Compound	Symmetry	System	Theory	Remark	¹³⁹La Fermi contact hyperfine coupling [MHz]	Anisotropic ¹³⁹La hyperfine coupling constant b (A∥ = a + 2b) [MHz]
hexagonal La2O3	P-3m1	vacancy of O, charge -1, spin 1/2, on the O site with 6 La at a mean 2.73 Å, about C3v symmetry, nucleus: La with 6 O at 2.37 to 2.85 Å, 3.72 Å from the atom with the most spin, mean of 3 alike	PBEsol on HSE06 geometries	hardly checked against measurements for such a metal; this charge is never the stable one; the defect's images may have set the spin's place; the orbital term is left out, and may be large; the isotropic part lacks core polarization	15.4	5.58